## YIrGe [Pnma]
Meep, on r²SCAN results
contrast for dense lines and spaces on the mask: 96.6 %
mask ΔBF between two pitches: 5.6 nm

## La$_3$ZrSb$_5$ [P6$_3$/mcm]
Meep, on r²SCAN+rVV10 results
contrast for dense lines and spaces on the mask: 92.3 %
mask ΔBF between two pitches: 11.9 nm

## Nd$_5$Pb$_2$Sn$_2$ [Cmce]
Meep, on r²SCAN results
contrast for dense lines and spaces on the mask: 92.4 %
mask ΔBF between two pitches: 14.6 nm

## MgZrBi [P4/nmm]
Meep, on r²SCAN+rVV10 results
contrast for dense lines and spaces on the mask: 91.8 %
mask ΔBF between two pitches: 12.9 nm

## Hf$_2$ZnN [Cmcm]
Meep, on r²SCAN+rVV10 results
contrast for dense lines and spaces on the mask: 97.3 %
mask ΔBF between two pitches: 6.0 nm

## YScMg$_6$ [P4/mmm]
Meep, on r²SCAN results
contrast for dense lines and spaces on the mask: 94.7 %
mask ΔBF between two pitches: 20.4 nm

## Gd$_3$Pt [Pnma]
Meep, on r²SCAN results
contrast for dense lines and spaces on the mask: 95.4 %
mask ΔBF between two pitches: 9.9 nm

## NiAuGa$_4$ [P4/mmm]
Meep, on r²SCAN results
contrast for dense lines and spaces on the mask: 93.2 %
mask ΔBF between two pitches: 13.2 nm

## bcc Fe
Meep, on r²SCAN results
contrast for dense lines and spaces on the mask: 94.4 %
mask ΔBF between two pitches: 16.3 nm

## Ba$_4$Sn$_2$Bi$_5$ [I4/mmm]
Meep, on r²SCAN+rVV10 results
contrast for dense lines and spaces on the mask: 93.6 %
mask ΔBF between two pitches: 15.1 nm

## LaIrGeO [P4/nmm]
Meep, on r²SCAN results
contrast for dense lines and spaces on the mask: 98.7 %
mask ΔBF between two pitches: 6.0 nm

## ScC [Pnma]
Meep, on r²SCAN results
contrast for dense lines and spaces on the mask: 97.0 %
mask ΔBF between two pitches: 5.6 nm

## MgTi2O4 [R3m]
Meep, on r²SCAN results
contrast for dense lines and spaces on the mask: 100 %
mask ΔBF between two pitches: 21.1 nm

## cubic Laves phase PrPt$_2$
Meep, on r²SCAN results
contrast for dense lines and spaces on the mask: 95.2 %
mask ΔBF between two pitches: 6.6 nm

## MgRhBi [Pnma]
Meep, on r²SCAN+rVV10 results
contrast for dense lines and spaces on the mask: 93.7 %
mask ΔBF between two pitches: 7.9 nm

## Ca$_7$Pb$_3$N$_2$ [Cmmm]
Meep, on r²SCAN results
contrast for dense lines and spaces on the mask: 94.3 %
mask ΔBF between two pitches: 15.3 nm

## LaScPd [P4/nmm]
Meep, on r²SCAN results
contrast for dense lines and spaces on the mask: 92.6 %
mask ΔBF between two pitches: 14.5 nm

## tau-MnAl [P4/mmm]
Meep, on r²SCAN results
contrast for dense lines and spaces on the mask: 93.8 %
mask ΔBF between two pitches: 8.1 nm

## Mn$_4$Ir$_7$Ge$_6$ [Im$\bar{3}$m]
Meep, on r²SCAN results
contrast for dense lines and spaces on the mask: 97.1 %
mask ΔBF between two pitches: 5.7 nm

## YZrN$_2$ [R$\bar{3}$m]
Meep, on r²SCAN results
contrast for dense lines and spaces on the mask: 99.8 %
mask ΔBF between two pitches: 13.1 nm

## NdCoAl$_4$ [Pmma]
Meep, on r²SCAN results
contrast for dense lines and spaces on the mask: 91.7 %
mask ΔBF between two pitches: 12.6 nm

## SmMn6Ge6 [P6/mmm]
Meep, on r²SCAN results
contrast for dense lines and spaces on the mask: 92.6 %
mask ΔBF between two pitches: 8.2 nm

## Gd$_2$Au$_3$In$_5$ [Cmc2$_1$]
Meep, on r²SCAN results
contrast for dense lines and spaces on the mask: 93.4 %
mask ΔBF between two pitches: 12.9 nm

## Ru$_3$ZnSi$_2$ [P4/mmm]
Meep, on r²SCAN results
contrast for dense lines and spaces on the mask: 99.8 %
mask ΔBF between two pitches: 9.2 nm